Calculated properties

orthorhombic CuPb2PuS5 (space group Cmc21)
functional: r2SCAN meta-GGA
avg. Bader charge (Pb): 1.13 e
avg. Bader charge (Cu): 0.61 e
avg. Bader charge (Pu): 1.92 e
avg. Bader charge (S): -0.96 e

monoclinic Br4Er4Os (space group C2/c)
functional: r2SCAN+rVV10
electric field gradient V_zz at Os: 19.2 ×10²¹ V/m²
EFG asymmetry parameter η at the Os site: 0.02
Os quadrupolar coupling constant C_Q (absolute value): 399 MHz
highest Os NQR frequency: 200 MHz